DFT results

r²SCAN gives an In atom (bonded to 5 O; 3.17 Å from the defect) at an O vacancy holding two H (charge +2; as one H on metal and a hydroxyl; the missing O was bonded to 3 In and 1 Zn; nearest metals In at 2.2 Å, In at 2.4 Å, Zn at 2.5 Å, In at 3.1 Å and In at 3.2 Å) in amorphous In-Ga-Zn oxide (In:Ga:Zn = 1:3:6) (remark: not checked against measurements; a learned potential made the glass; without the cell's charged background, about 0.2 eV higher per unit of positive charge; with the core hole its sign may differ) an initial-state In 1s core-level binding energy shift relative to the In average in the defect-free film of 0.08 eV and an In 1s binding energy shift in the initial-state approximation, relative to the same atom without the defect of 0.20 eV.
r²SCAN+rVV10 with PBEsol's Born charges and ε∞ gives perovskite CaTiO3 with 1 Cd for Ca in 8 formula units (stress-free, space group Pm, pseudocubic axes a ≤ b ≤ c, single domain at 0 K and fixed strain) (remark: this method missed its lab check; the perovskite cell's tilts and polarity may come from its cation order; the cell is polar, so this may be a frozen ferroelectric's response; r2SCAN+rVV10 overestimates undoped CaTiO3's permittivity) a minimum principal static relative permittivity of 132, an intermediate principal value of the static permittivity tensor of 211 and a maximum static dielectric eigenvalue ε_max of 214.
r²SCAN on HSE06 geometries gives W on Hf's site next to Y on Zr's site in HfZrO4 (Pc) (polar orthorhombic phase, Hf and Zr in alternate (001) planes, charge -1, spin 1, about C1 symmetry, nucleus: O with 1 W at 2.08 Å, 2 Zr at 2.14 to 2.25 Å and 1 Hf at 2.26 Å, 2.08 Å from the atom with the most spin) (remark: in a test radical the isotropic part was over 25% off the all-electron value) an isotropic part of the ¹⁷O hyperfine tensor of -2.67 MHz and an electron–nuclear dipolar coupling constant T for ¹⁷O (A∥ = A_iso + 2T) of 2.39 MHz.
r²SCAN gives an O atom (bonded to 4 In at 2.09 to 2.52 Å) in non-crystalline In-Ga oxide of metal composition In:Ga = 2:1 (quenched structure 3, no defects) (remark: such values missed their lab check; a learned potential made the glass) a ¹⁷O quadrupolar coupling constant C_Q of 3.35 MHz and a η (EFG) of 0.31.